Crystal; Symmetry; experiment; Method; Result
HfCa3Si2O9; P2_1/c; -; HSE06; calculated minimum direct energy gap 6.61 eV
Li3Ti3VPt4In4; R3m; -; HSE06; calculated minimum direct energy gap 0.76 eV
Al2Ga3As5; C2; Al0.40Ga0.60As (alloy, F-43m): band gap = 1.92 eV (film, 296 K, band-edge photoluminescence peak energy, composition by AES); HSEsol; "calculated minimum direct energy gap 2.02 eV; calculated band gap including spin-orbit coupling 1.84 eV; calculated density 4.73 g/cm^3; E_compound − E_competing phases 4 meV/atom"
Ba3Ir2O9; R3m; -; HSE06; calculated minimum direct energy gap 2.19 eV